{"formula": "TaNb4V2N7", "sg": "P-6m2", "xc": "r²SCANh", "remark": "doubtful", "calculated widest gap in the density of states around EF [eV]": 0.304, "calculated E_gap (HOMO-LUMO) [eV]": 0.304}
{"formula": "NaTl3Br4", "sg": "Cmmm", "case": "Te_{Br} (next to 2 Na and 4 Tl), 12.5% Te", "xc": "DSH", "remark": "doubtful", "calculated widest gap in the density of states around EF [eV]": 1.902, "total spin magnetic moment of the cell [μB]": 0.000, "largest on-site spin moment [μB]": 0.000}
{"formula": "2H-WSe2", "sg": "P6_3/mmc", "case": "Pt_{W}, 12.5% Pt", "xc": "DD-r²SCANH", "calculated widest gap in the density of states around EF [eV]": 0.723, "calculated E_gap (HOMO-LUMO) [eV]": 0.723, "measured": "undoped WSe2 (layer-type, P63/mmc): band gap = 1.2 eV"}
{"formula": "Ag2CdGeTe4", "sg": "I-42m", "case": "Sn_{Ge}, 1 in 4", "xc": "DFT-HSE06", "calculated widest gap in the density of states around EF [eV]": 0.571, "calculated E_gap (HOMO-LUMO) [eV]": 0.571}
{"formula": "InGa7P6As2", "sg": "Cm", "case": "neutral P-on-As antisite (site 2 of 2), 32-atom cell", "xc": "PBE0", "calculated widest gap in the density of states around EF [eV]": 2.682, "calculated E_gap (HOMO-LUMO) [eV]": 2.682}
{"formula": "Li2MoOF5", "sg": "Cm", "case": "neutral F vacancy (site 2 of 3), 27-atom cell", "xc": "DFT-HSE06", "calculated widest gap in the density of states around EF [eV]": 2.435, "calculated E_gap (HOMO-LUMO) [eV]": 1.998, "total spin magnetic moment of the cell [μB]": 4, "largest on-site spin moment [μB]": 1.681}
{"formula": "6H-Ba4Ta2O9", "sg": "P6_3/m", "case": "Rb_{Ba} (site 3 of 3), 1 in 8", "xc": "DFT-HSE06", "calculated widest gap in the density of states around EF [eV]": 4.428, "calculated E_gap (HOMO-LUMO) [eV]": 0.935, "total spin magnetic moment of the cell [μB]": 1, "largest on-site spin moment [μB]": 0.323}
{"formula": "Cs2Li2TiO4", "sg": "P-1", "case": "As_{O} (site 2 of 4), 1 in 16", "xc": "CAM-B3LYP", "remark": "doubtful: it relaxed to a cell whose proportions differ from the given one's by over 8%", "calculated widest gap in the density of states around EF [eV]": 4.216, "calculated E_gap (HOMO-LUMO) [eV]": 4.216, "total spin magnetic moment of the cell [μB]": 1, "largest on-site spin moment [μB]": 0.470}
{"formula": "Ba2RuInO6", "sg": "Fm-3m", "xc": "r²SCAN+rVV10", "remark": "not the ground state", "calculated widest gap in the density of states around EF [eV]": 1.096, "calculated E_gap (HOMO-LUMO) [eV]": 1.096}
{"formula": "In4AlP3As2", "sg": "Cm", "xc": "DFT-HSE06", "calculated widest gap in the density of states around EF [eV]": 1.349, "calculated E_gap (HOMO-LUMO) [eV]": 1.349}
{"formula": "chalcopyrite ZnGeP2", "sg": "I-42d", "case": "Cd substituting for Zn, 1 in 10", "xc": "r²SCAN+SOC", "calculated widest gap in the density of states around EF [eV]": 1.443, "calculated E_gap (HOMO-LUMO) [eV]": 1.443, "measured": "undoped ZnGeP2 (I-42d): band gap = 2.2 eV"}
{"formula": "monoclinic LaTaO4", "sg": "P21/c", "xc": "SCAN0", "calculated widest gap in the density of states around EF [eV]": 6.017, "calculated E_gap (HOMO-LUMO) [eV]": 6.017}